Simulation summary

[r²SCAN+rVV10] single Ti adatom at a square-microfacet (A-type) step on the Ag(111) surface (remark: the adatom is metastable, as it's lower once it enters or rearranges the surface): shortest distance to an Ag atom at the bottom of the step = 2.76 angstrom, Bader partial charge at the base of the step = 1.01 e, magnitude of the Hirshfeld spin moment at the step's foot = 2.13 Bohr magnetons